ScAlIn2N4 in P2/m, 1 + 1 superlattice | PET-OMat-S (machine-learned potential) | Hill-averaged shear modulus G_H: 101.1 GPa | polycrystalline Young's modulus (Hill): 255.6 GPa
CeYCu2Zn2P4 in Pm, #6, superlattice, 1/1 stacking | PET-OMat-S (machine-learned potential) | Hill-averaged shear modulus G_H: 39.59 GPa | polycrystalline Young's modulus (Hill): 102.7 GPa | isotropic Poisson ratio (VRH): 0.297 | polycrystalline longitudinal sound velocity: 4.963 km/s | polycrystalline transverse sound velocity: 2.667 km/s | Debye temperature from elastic constants: 336.9 K
ordered GaP0.5As0.25Sb0.25 in Cm, #8 | GFN1-xTB (tight binding) | Hill-averaged shear modulus G_H: 31.28 GPa | polycrystalline Young's modulus (Hill): 80.36 GPa
NaAgAu2O2 in Cmme, #67, superlattice, 1/1 stacking | DFT (PBEsol) | Hill-averaged shear modulus G_H: 3.61 GPa | polycrystalline Young's modulus (Hill): 10.63 GPa | isotropic Poisson ratio (VRH): 0.472 | polycrystalline longitudinal sound velocity: 2.809 km/s | polycrystalline transverse sound velocity: 0.647 km/s | Debye temperature from elastic constants: 84.16 K
BaAgBi in P6_3/mmc, #194 | r2SCAN meta-GGA | Hill-averaged shear modulus G_H: 24.30 GPa | polycrystalline Young's modulus (Hill): 60.13 GPa | elastic stiffness c11: 88.69 GPa | elastic stiffness c12: 31.63 GPa | elastic stiffness c13: 18.85 GPa | elastic stiffness c33: 47.57 GPa
Mg3O2S in P-3m1 | SevenNet-l3i5 (machine-learned potential) | Hill-averaged shear modulus G_H: 55.76 GPa | polycrystalline Young's modulus (Hill): 145.1 GPa | elastic stiffness c11: 208.4 GPa | elastic stiffness c12: 106.7 GPa | elastic stiffness c13: 61.28 GPa | elastic stiffness c33: 218.6 GPa
TaNbW2C2N2 in Pm, 2 + 2 superlattice | PET-OMAD-S (machine-learned potential) | Hill-averaged shear modulus G_H: 218.9 GPa | polycrystalline Young's modulus (Hill): 539.7 GPa | isotropic Poisson ratio (VRH): 0.233 | polycrystalline longitudinal sound velocity: 6.771 km/s | polycrystalline transverse sound velocity: 3.994 km/s | Debye temperature from elastic constants: 601.9 K
Cu6PdRhN2 in P4/mmm, #123, superlattice, 1/1 stacking | MACE-MPA-0 (machine-learned potential) | Hill-averaged shear modulus G_H: 56.61 GPa | polycrystalline Young's modulus (Hill): 150.8 GPa
RuPtNi2Si4 in Pm, 1 + 1 superlattice | PET-OMat-S (machine-learned potential) | Hill-averaged shear modulus G_H: 68.62 GPa | polycrystalline Young's modulus (Hill): 182.1 GPa | largest normal-mode wavenumber at the simulation cell's Brillouin-zone center: 458.2 cm^-1
Cd2Hg2Zn2Se3S3 in Pm, #6, superlattice, 1/1 stacking | Stillinger-Weber (force field) | Hill-averaged shear modulus G_H: 30.02 GPa | polycrystalline Young's modulus (Hill): 78.23 GPa
PdCuInBi in P3m1, #156 | PET-MAD-S 1.6 (machine-learned potential) | Hill-averaged shear modulus G_H: 21.08 GPa | polycrystalline Young's modulus (Hill): 58.37 GPa | elastic stiffness c11: 101.1 GPa | elastic stiffness c12: 82.20 GPa | elastic stiffness c13: 66.79 GPa | elastic stiffness c33: 125.5 GPa
ordered Hg0.5Mg0.5S in P6_3mc, #186 | PET-OMat-S (machine-learned potential) | Hill-averaged shear modulus G_H: 17.95 GPa | polycrystalline Young's modulus (Hill): 48.33 GPa | elastic stiffness c11: 78.22 GPa | elastic stiffness c12: 44.80 GPa | elastic stiffness c13: 34.98 GPa | elastic stiffness c33: 86.19 GPa
Ta2MoWCN in Pm, 1 + 1 superlattice | PET-MAD-S 1.6 (machine-learned potential) | Hill-averaged shear modulus G_H: 93.77 GPa | polycrystalline Young's modulus (Hill): 252.3 GPa | largest normal-mode wavenumber at the simulation cell's Brillouin-zone center: 654.4 cm^-1 | isotropic Poisson ratio (VRH): 0.345 | polycrystalline longitudinal sound velocity: 5.267 km/s | polycrystalline transverse sound velocity: 2.560 km/s
Co2PdPtNi2 in P3m1, #156, superlattice, 1/1 stacking | PET-OMat-S (machine-learned potential) | Hill-averaged shear modulus G_H: 89.60 GPa | polycrystalline Young's modulus (Hill): 233.2 GPa | elastic stiffness c11: 347.1 GPa | elastic stiffness c12: 141.6 GPa | elastic stiffness c13: 108.8 GPa | elastic stiffness c33: 346.7 GPa
Cd2Zn2Se2TeS in P3m1, 1 + 1 superlattice | Stillinger-Weber (force field) | Hill-averaged shear modulus G_H: 32.47 GPa | polycrystalline Young's modulus (Hill): 83.88 GPa | elastic stiffness c11: 117.1 GPa | elastic stiffness c12: 49.90 GPa | elastic stiffness c13: 39.75 GPa | elastic stiffness c33: 112.2 GPa
FeCoPt4Ni2 in Pmmm, #47, superlattice, 1/1 stacking | PET-OMat-S (machine-learned potential) | Hill-averaged shear modulus G_H: 107.7 GPa | polycrystalline Young's modulus (Hill): 266.0 GPa | isotropic Poisson ratio (VRH): 0.235 | polycrystalline longitudinal sound velocity: 4.421 km/s | polycrystalline transverse sound velocity: 2.601 km/s | Debye temperature from elastic constants: 363.1 K